First-principles data

Calculations on BaMgAg2Al (space group I-4m2) with HSE yield a lowest optical phonon frequency at Γ (imaginary shown as negative) of 76.13 cm-1.

With PBEsol+U, we obtain for Cd6S5Te (space group P3m1) a calculated band gap of 0.00 eV.

Calculations on TiZrNb2Si2 (space group I4mm) with HSE yield a calculated band gap of 0.00 eV.

Calculations on InGa5BSb7 (space group R3m) with r²SCAN yield a lowest optical phonon frequency at Γ (imaginary shown as negative) of 26.83 cm-1.

With DD-r²SCANH+SOC, we obtain for CaZn4Se4Te (space group Imm2) a calculated E_g^dir of 2.258 eV.

As measured, unstrained BaSi2 (phase not stated) has a band gap of 1.3 eV (approximate value). With mBJ, we obtain for BaSi₂ (barium silicide) (space group #212) (+1% biaxial strain in the (111) plane) a calculated band gap of 0.34 eV.

With MACE-MPA-0 (machine-learned potential), we obtain for the Ti-Pt-Ag compound TiPtAg (space group #129) a bulk modulus B_0 of 143 GPa.

Calculations on platinum vanadium silicide (PtV₂Si₂) (space group #127) (on the lattice of PtNi2Si2) with r²SCAN+rVV10 yield a density of states N(E) averaged over approximately E_F ± 0.2 eV of 0.652 states/eV per atom.

Calculations on Y₃O₄Br (space group #123) with r²SCAN yield an average volume per atom of 17.2 Å3/atom.

With GGA-PBEsol, we obtain for titanium hafnium oxide (TiHf₂O₆) (space group #162) an average volume per atom of 11.4 Å3/atom.

With GGA-PBEsol, we obtain for Nb6PdPt (space group Pm-3) an average volume per atom of 16.8 Å3/atom.

With TASK, we obtain for tin bismuth fluoride (SnBiF₅) (space group #15) (remark: doubtful) a m_h* (harmonic average over directions) of 0.863 m_0.